(111)-oriented copper with 13.7 × 10¹⁴ oxygen atoms/cm² added to its bare surface, recoil ejection of Cu from the surface, kick along the outward normal to the Cu atom, which has 4 Cu-Cu and 2 Cu-O bonds to the surface and lies 0.93 Å below the highest atom, 0.66 nm² cell at 0 K, one trajectory after a recoil of 7.974 eV / r²SCAN molecular dynamics / magnetic moment within the Cu's atomic spheres (at 97.8 fs): 0.13 μB / magnetic moment within the Cu's atomic spheres (at 121.79 fs): 0.22 μB / magnetic moment within the Cu's atomic spheres (at 148.79 fs): 0.25 μB / magnetic moment within the Cu's atomic spheres (at 175.79 fs): 0.39 μB